At the rVV10 level, black P (space group Cmce) (+3% shear strain between [100] and [001]) shows an average DOS within approximately ±0.2 eV of the Fermi level of 0.026 states/eV per atom, a total energy per atom referenced to zero strain of 3.037 meV/atom and a σ$_{shear}$ of 1.587 GPa.
According to vdW-DF2, Ga$_2$Pt$_2$Ba (space group #139) (in the unit cell of BaAu$_2$Ga$_2$) has an average DOS within approximately ±0.2 eV of the Fermi level of 0.534 states/eV per atom.
According to mBEEF, InTi (space group #123) (in the unit cell of TiAl) has an average DOS within approximately ±0.2 eV of the Fermi level of 0.581 states/eV per atom and a mean Fermi speed of 4.615 10⁵ m/s.
At the DFT-PBEsol level, AlNi$_2$Si$_2$ (space group #164) shows an average DOS within approximately ±0.2 eV of the Fermi level of 0.282 states/eV per atom.
At the DFT-HSE06 level, Ge$_2$Sn (space group #119) shows an average DOS within approximately ±0.2 eV of the Fermi level of 0.008 states/eV per atom.
According to DFT-HSE06, TaReMoP3 (space group Cm) has an average DOS within approximately ±0.2 eV of the Fermi level of 0.328 states/eV per atom.
At the WC level, InBNAs (space group #160) (under +3% shear between [1-100] and [0001]) shows an average DOS within approximately ±0.2 eV of the Fermi level of 0.036 states/eV per atom, a total energy per atom referenced to zero strain of 1.777 meV/atom and a σ$_{shear}$ of 1.251 GPa.
At the HISS level, La2TiNbGe2 (space group P-4m2) shows an average DOS within approximately ±0.2 eV of the Fermi level of 0.530 states/eV per atom.
At the SCAN level, TaHfF$_6$ (space group #225) (in the unit cell of HfVF$_6$) (remark: doubtful: a missing or small moment may come from starting with too little spin, or none) shows an average DOS within approximately ±0.2 eV of the Fermi level of 0.962 states/eV per atom.
According to BEEF-vdW, Zn$_2$RhBa (space group #166) has an average DOS within approximately ±0.2 eV of the Fermi level of 0.523 states/eV per atom.
According to AM05, PtNiGeSi (space group Pmc21) has an average DOS within approximately ±0.2 eV of the Fermi level of 0.254 states/eV per atom.
At the DFT (LDA) level, In$_3$HfY$_2$ (space group #123) (in the unit cell of Sc$_2$HfIn$_3$) shows an average DOS within approximately ±0.2 eV of the Fermi level of 0.847 states/eV per atom.
According to DFT-r2SCAN, SnGe8C (space group R3m) has an average DOS within approximately ±0.2 eV of the Fermi level of 0.074 states/eV per atom.
According to DFT-r2SCAN, Zr$_2$Se (space group #194) (ε$_{biax}$ = +0.5% in the (11-20) plane) has an average DOS within approximately ±0.2 eV of the Fermi level of 0.514 states/eV per atom, a total energy per atom referenced to zero strain of 0.765 meV/atom and an average of the two in-plane principal stresses (tension taken as positive) of 1.032 GPa.
At the r2SCAN+SOC level, Pt3Au2Cu (space group P-3m1) (-1.5% uniaxial strain along [1-100]) shows an average DOS within approximately ±0.2 eV of the Fermi level of 0.486 states/eV per atom.
At the WC level, AuCa (space group #63) shows an average DOS within approximately ±0.2 eV of the Fermi level of 0.578 states/eV per atom and a mean Fermi speed of 5.347 10⁵ m/s.
According to rSCAN, InAg$_2$Ca (space group #225) (P = 6 GPa) has an average DOS within approximately ±0.2 eV of the Fermi level of 0.402 states/eV per atom and a mean Fermi speed of 8.273 10⁵ m/s.
At the vdW-DF3-opt1 level, PtPdW (space group #63) (ε$_{biax}$ = +3.6% in the (100) plane) shows an average DOS within approximately ±0.2 eV of the Fermi level of 0.662 states/eV per atom.
According to DFT (LDA), Mo6PtCu (space group Pm-3) has an average DOS within approximately ±0.2 eV of the Fermi level of 0.844 states/eV per atom.
At the DFT-PBEsol level, ZnAgSc$_2$ (space group #123) shows an average DOS within approximately ±0.2 eV of the Fermi level of 0.820 states/eV per atom, a mean Fermi speed of 2.695 10⁵ m/s, a polycrystalline shear modulus in the Voigt-Reuss-Hill approximation of 41.97 GPa, a Hill-averaged Young's modulus of 108.5 GPa, an elastic constant C$_{11}$ of 118.1 GPa and an elastic constant C$_{12}$ of 75.52 GPa.
At the DFT-HSE06 level, CaMg2Zn3 (space group P4/mmm) shows an average DOS within approximately ±0.2 eV of the Fermi level of 0.306 states/eV per atom.
According to optB88-vdW, CuRu$_2$W (space group #63) has an average DOS within approximately ±0.2 eV of the Fermi level of 0.758 states/eV per atom.
According to HSE12s, Mo$_3$Nb$_2$N$_5$ (space group #187) has an average DOS within approximately ±0.2 eV of the Fermi level of 0.326 states/eV per atom.
At the DFT (LDA) level, NbPS (space group #71) shows an average DOS within approximately ±0.2 eV of the Fermi level of 0.589 states/eV per atom.
At the DFT-r2SCAN level, Sn$_2$Au (space group #58) (ε$_{biax}$ = +1.5% in the (010) plane) shows an average DOS within approximately ±0.2 eV of the Fermi level of 0.420 states/eV per atom and an average of the two in-plane principal stresses (tension taken as positive) of 0.866 GPa.
According to HLE17, VCoSi (space group P-62m) has an average DOS within approximately ±0.2 eV of the Fermi level of 0.514 states/eV per atom, a spin polarisation near the Fermi level of 20.91 % and a maximum atom-resolved spin moment of 1.893 μB.
At the DFT-PBEsol level, AlIr$_2$Ti (space group #225) shows an average DOS within approximately ±0.2 eV of the Fermi level of 1.220 states/eV per atom and a mean Fermi speed of 2.108 10⁵ m/s.
At the DFT-r2SCAN level, RuZn2Ga (space group P63/mmc) shows an average DOS within approximately ±0.2 eV of the Fermi level of 0.425 states/eV per atom.
At the DFT-PBEsol level, MnCrCaP$_2$ (space group #119) (ε$_{biax}$ = +1.5% in the (100) plane) shows an average DOS within approximately ±0.2 eV of the Fermi level of 0.584 states/eV per atom, a spin polarisation near the Fermi level of -6.37 %, a maximum atom-resolved spin moment of 1.667 μB, a total energy per atom referenced to zero strain of 3.421 meV/atom and an average of the two in-plane principal stresses (tension taken as positive) of 2.354 GPa.
According to MS-PBEl, In$_2$Ni$_6$C (space group #225) has an average DOS within approximately ±0.2 eV of the Fermi level of 0.653 states/eV per atom.
At the PBEsol+D3(BJ) level, ordered In$_{0.25}$Ga$_{0.75}$P$_{0.5}$Sb$_{0.5}$ (space group #6) ([100] axis strained uniaxially by -4.5%) shows an average DOS within approximately ±0.2 eV of the Fermi level of 0.069 states/eV per atom.
According to DFT-PBEsol, AlRh$_2$Nb (space group #123) has an average DOS within approximately ±0.2 eV of the Fermi level of 0.535 states/eV per atom, a mean Fermi speed of 5.746 10⁵ m/s, a polycrystalline shear modulus in the Voigt-Reuss-Hill approximation of 114.1 GPa, a Hill-averaged Young's modulus of 293.5 GPa, an elastic constant C$_{11}$ of 399.6 GPa and an elastic constant C$_{12}$ of 117.3 GPa.